Computed values

- KLi2AuO2 (I4mm): SevenNet-0 (machine-learned potential) average volume per atom 15.2 Å³/atom